We ran r²SCAN, against HSE06's band edges on interstitial Cu in In6MoO12 in R-3 and found that its donor ionization energy ΔED from the conduction band edge is 0.75 eV and its ionisation energy of the defect's deepest level with respect to the closer band edge is 1.76 eV.
When monoclinic Ni3PtSi4 in Pm, no. 6 is calculated with DFT (r2SCAN), the net magnetic moment μ is 0.00 Bohr magnetons per atom.
We ran r²SCAN+U on rhombohedral Ba2MnTiO6 in R-3m, no. 166 and found that its formation energy from the elements is -2.96 eV atom⁻¹.
We ran DFT (r2SCAN) on orthorhombic YZr4N6 in Cmcm, no. 63 and found that its formation energy from the elements is -1.92 eV atom⁻¹.
When orthorhombic NbCoB3 in Cmcm, no. 63 is calculated with DFT (r2SCAN), the theoretical density is 7.07 g/cc, the formation energy with respect to competing phases is 9 meV per atom, the cohesive energy is 6.51 eV atom⁻¹ and the N(EF) is 0.26 per eV per atom.
We ran hybrid DFT (HSE06) on Hf3GeO8 in I-42m (remark: without LO-TO splitting) and found that its maximum zone-center phonon frequency (no LO-TO splitting) is 781 cm⁻¹.
When hexagonal NaFeN in P6_3mc, no. 186 is calculated with hybrid DFT (HSE06), the computed minimum direct energy gap is 2.78 eV.
When the (001) surface plane of tetragonal MoBe4 in I4/mmm, no. 139 is calculated with DFT (r2SCAN), the E_vac − EF is 4.81 eV.
We ran DFT (r2SCAN) on Cu2CdGeSeS3 in Cm and found that its electronic contribution to the dielectric constant from r2SCAN is 8.83.
We ran r²SCAN+rVV10 on tetragonal La4CoBi2 in I4/mmm, no. 139 and found that its formation energy from the elements is -0.78 eV atom⁻¹.
When the (116) surface of Nb2Mo in I4/mmm is calculated with DFT (r2SCAN), the surface energy per unit area is 2.83 J m-2.
We ran DFT (r2SCAN) on shandite-type Co3InSnS2 and found that its computed Eg is 0.25 eV.